Crystal & Space group & Method & Remark & Result \\
\hline
BaIrZn3 & Pm-3m, No. 221 & r2SCAN meta-GGA & - & mean atomic volume 23.1 Å³ per atom \\
Ba2CeSbO6 & C2/m, No. 12 & r2SCAN+U & - & spin splitting between the valence band edges 3.11 eV; opposite-spin conduction band edge above the CBM 0.03 eV \\
Sr2Au3InGe4 & P-4m2, No. 115 & r2SCAN meta-GGA & - & real part of the relative permittivity at 633 nm 2.0; ε″(633 nm) 18 \\
HfZrRh4Zn2 & P4/mmm & r2SCAN meta-GGA & - & optical reflectivity R at 450 nm 48 %; optical reflectivity R at 550 nm 35 %; optical reflectivity R at 633 nm 58 %; optical reflectivity R at 650 nm 59 % \\
BaPtGa3 & Cmcm & r2SCAN meta-GGA & - & real part of the relative permittivity at 633 nm -8.8; ε″(633 nm) 17 \\
PrPtSb & P63mc & r2SCAN meta-GGA & - & density of states at the Fermi level 0.26 per eV per atom \\
Y9Mg5Rh4 & P4/mmm, No. 123 & r2SCAN meta-GGA & - & Fermi-level DOS projected onto Y 4d orbitals (per eV per Y atom) 0.77; Fermi-level DOS projected onto Rh 4d orbitals (per eV per Rh atom) 0.28 \\
Rb2RhS2 & Immm & r2SCAN+rVV10 & - & net magnetization 0.00 μB/atom \\
YRh3H6 & R32 & r2SCAN meta-GGA & - & ħω_p 4.67 eV; √⟨v_F²⟩ 5.29 ×10⁵ m/s; ρ·λ 12.1 ×10⁻¹⁶ Ω m²; ħω_p,min 4.63 eV; highest plasma frequency ωp in any direction 4.69 eV; product of resistivity and electron mean free path along the most favourable axis 12.1 ×10⁻¹⁶ Ω m² \\
Mg14TiVO16 & P4/mmm, No. 123 & r2SCAN+U & - & energy separation to the next valence band of the same spin 0.05 eV \\
Ta3Mn2Ru & P4/mmm, No. 123 & r2SCAN meta-GGA & - & imaginary part of the dielectric constant due to interband transitions at 3 eV 29; imaginary part of the dielectric constant due to interband transitions at 5 eV 17 \\
C16H12O3 & P21, No. 4 & r2SCAN+rVV10 shifted to the HSE06 gap & - & refractive index in the long-wavelength limit 1.90; high-frequency dielectric constant 3.60; n at 589 nm 2.04; long-wavelength Δn 0.252; birefringence at a wavelength of 589 nm 0.247; direct absorption onset at α = 1 μm⁻¹ 2.49 eV \\
BaMoF5 & P212121 & r2SCAN+U & - & me* 4.70 m0 \\
BaLaMn2O6 & P4/mmm & HSE06 hybrid DFT & - & largest sphere-integrated Mn moment magnitude 3.16 μ_B \\
LiTlCaF6 & P42nm & r2SCAN meta-GGA & - & calculated SOC-corrected minimum direct gap 4.39 eV \\
La3TiSe6 & Cmc21, No. 36 & r2SCAN+rVV10 & - & La 5d orbital occupancy per atom 1.7; La 4f orbital occupancy per atom 0.2; lanthanum 4f band centre (filled states only, valence band top at zero) -2.39 eV; Ti 3d orbital occupancy per atom 2.6; titanium 3d band centre (filled states only, valence band top at zero) -2.36 eV; Se 4p orbital occupancy per atom 4.6 \\
Ba6Co6O16F & Cm, No. 8 & HSE06 hybrid DFT & - & largest sphere-integrated Co moment magnitude 2.79 μ_B; largest sphere-integrated O moment magnitude 0.24 μ_B \\
In2AlF5 & I4mm, No. 107 & r2SCAN+rVV10 & - & dE_g/dP -258 meV/GPa; calculated V(dE_g/dV) 4.17 eV; calculated logarithmic volume derivative of the minimum direct bandgap 3.84 eV; B 16.2 GPa \\
Y2Pd3Ag4 & C2/m, No. 12 & r2SCAN meta-GGA & - & first-neighbor distance r(Pd–Ag) 2.82 Å; first-neighbor distance r(Y–Pd) 2.85 Å; nearest-neighbour spacing d(Ag–Ag) 2.87 Å \\
Mg3PdPt2 & Cmmm, No. 65 & r2SCAN meta-GGA & - & Pd-site Vzz 7.23 ×10²¹ V/m²; EFG asymmetry (Pd) 0.01; Pd quadrupolar coupling magnitude 115 MHz; highest Pd NQR frequency 34.6 MHz \\
Ti6Ni5Rh & C2/m, No. 12 & r2SCAN meta-GGA & - & Rh atomic magnetic moment μ(Rh) -0.07 μ_B \\
FrYbCuS3 & Cmcm, No. 63 & r2SCAN+rVV10 & - & first-neighbor distance r(Cu–S) 2.26 Å; first-neighbor distance r(Yb–S) 2.66 Å; first-neighbor distance r(Fr–S) 3.60 Å \\
RbGeIO6 & P312 & r2SCAN meta-GGA & - & Ge quadrupolar coupling magnitude 6.91 MHz; highest Ge NQR frequency 1.15 MHz; I-site Vzz 2.62 ×10²¹ V/m²; EFG asymmetry (I) 0.00; I quadrupolar coupling magnitude 43.6 MHz; highest I NQR frequency 13.1 MHz \\
SrP5 & P21/m & r2SCAN meta-GGA & - & color coordinate L* 60; a* value -2; color parameter b* -3; C* 4 \\
AgBiAuSe3 & P21/m, No. 11 & r2SCAN+rVV10 & - & ħω_p 3.09 eV; √⟨v_F²⟩ 4.37 ×10⁵ m/s; ρ·λ 24.9 ×10⁻¹⁶ Ω m²; ħω_p,min 2.28 eV; highest plasma frequency ωp in any direction 3.72 eV; product of resistivity and electron mean free path along the most favourable axis 19.3 ×10⁻¹⁶ Ω m² \\
orthorhombic ZnSb & Pbca, No. 61 & r2SCAN with spin–orbit coupling & - & valence-band spin splitting 0.00 meV; linear spin-splitting coefficient for holes 0.00 eV Å; CB spin splitting 0.00 meV; spin-splitting coefficient αCB 0.00 eV Å \\
Ni2AuSn2Sb2 & R-3m & r2SCAN meta-GGA & - & Ni 3d orbital occupancy per atom 8.9; barycentre of the filled part of the Ni 3d band referenced to the Fermi energy -2.21 eV; Au 5d orbital occupancy per atom 9.6; barycentre of the filled part of the Au 5d band referenced to the Fermi energy -5.28 eV; Sn 5s orbital occupancy per atom 1.6; barycentre of the filled part of the Sn 5s band referenced to the Fermi energy -7.31 eV \\
CrVO2Br2 & Pmm2, No. 25 & r2SCAN+U+rVV10 & - & mean atoms-in-molecules (AIM) charge on Cr 1.75 e; mean atoms-in-molecules (AIM) charge on V 1.85 e; mean atoms-in-molecules (AIM) charge on O -1.26 e; mean atoms-in-molecules (AIM) charge on Br -0.54 e \\
Fe4Ni15Cu & P4/mmm, No. 123 & r2SCAN meta-GGA & - & net magnetization 1.23 T; P(EF) -53 % \\
Mg3HfAu4 & P4/mmm, No. 123 & r2SCAN meta-GGA & metallic, and in good metals electrons carry most of the heat & bulk/shear modulus ratio 2.78; longitudinal wave speed cL 3.52 km/s; transverse elastic wave velocity vt 1.74 km/s; Debye velocity 1.95 km/s; characteristic Debye temperature Θ 222 K; κ_min 0.57 W/mK \\
3R-CaGe2 & R-3m, No. 166 & r2SCAN meta-GGA & - & Ge quadrupolar coupling magnitude 39.3 MHz; highest Ge NQR frequency 6.56 MHz \\
CaIn4SnSe8 & R3m, No. 160 & r2SCAN+rVV10 & - & In 5s orbital occupancy per atom 1.0; barycentre of the filled part of the In 5s band referenced to the Fermi energy -6.70 eV; In 5p orbital occupancy per atom 1.6; Sn 5s orbital occupancy per atom 1.8; barycentre of the filled part of the Sn 5s band referenced to the Fermi energy -5.65 eV; Sn 5p orbital occupancy per atom 1.8 \\